Computed values

- BaFeCm2S5 (space group #108): DFT (r2SCAN) formation energy per atom -1.94 eV per atom
- Na4Pu3TiS8 (space group C2/m): DFT (r2SCAN) formation energy per atom -1.82 eV per atom